Simulation summary

At the DFT (r2SCAN) level, L12 TiPt$_{3}$ shows a bulk modulus of 259 GPa.
According to DFT-LDA, NiFe [R$\bar{3}$m, rhombohedral] (remark: doubtful: it includes the strain energy of another functional's geometry) has a total-energy difference E − E_P4/mmm of 58.32 meV atom⁻¹.
In the lab, LaAlO3 (perovskite, R-3c) shows a formation enthalpy of -1801.6 kJ/mol (298 K). At the MACE-MPA-0+D3(BJ) (machine-learned potential) level, lanthanum aluminate [Cmcm, orthorhombic] shows a heat of formation of -3.5 eV/atom.
According to DFT (r2SCAN), CdHgSTe [P3m1] (+1.6% biaxial strain in the (0001) plane, other dimensions held) has an E$_{strained}$ − E$_{unstrained}$ of 4.329 meV atom⁻¹ and a mean in-plane stress (negative in compression) of 1.503 GPa.